crystal, symmetry, case, functional, highest long-lived on-site d-electron moment in the paramagnetic (PM) phase [μB], largest instantaneous d-shell magnetic moment [μB]
dinickel germanide (Ni2Ge), "P6_3/mmc, hexagonal", "gallium incorporated on the nickel sublattice (GaNi) (11-fold site), 1-in-24 replacement", PBEsol+DMFT, 0.082, 0.994